{"compound": "HgCdS2", "space_group": "Cm", "method": "PBE", "average of the 4 shortest interatomic distances from the Cd site [Å]": 2.570}
{"compound": "ZnCdSn2O6", "space_group": "Cm", "method": "PBE", "average of the 4 shortest interatomic distances from the Cd site [Å]": 2.231}
{"compound": "Cd2SeTe", "space_group": "P2", "method": "PBEsol", "average of the 4 shortest interatomic distances from the Cd site [Å]": 2.762}
{"compound": "Ag4 Cd1 O4 Sr1", "space_group": "C2", "method": "PBE", "average of the 4 shortest interatomic distances from the Cd site [Å]": 2.237}
{"compound": "Cd2ZnO3", "space_group": "C2/m", "method": "r2SCAN", "average of the 4 shortest interatomic distances from the Cd site [Å]": 2.279}
{"compound": "Cd1 O6 Zn5", "space_group": "Cm", "method": "PBE", "average of the 4 shortest interatomic distances from the Cd site [Å]": 2.185}
{"compound": "ordered CdSe0.25Te0.75", "space_group": "Pm", "method": "PBEsol", "average of the 4 shortest interatomic distances from the Cd site [Å]": 2.768}
{"compound": "ordered Cd0.5Zn0.5S0.25Te0.75", "space_group": "Pm", "method": "PBEsol", "average of the 4 shortest interatomic distances from the Cd site [Å]": 2.727}